First-principles data

Within GGA-PBEsol, Mg$_{2}$PbHgTe$_{4}$ (P3m1, No. 156) is found to have a conduction-band effective mass of 0.14 m_0.